First-principles data

According to LAK, monoclinic Fe2MoNi2 (C2/m) (remark: doubtful: it includes the strain energy of another functional's geometry) has a mixing energy relative to Fe3Ni2 and Mo3Ni2 in the C2/m structure of 148.6 meV per atom.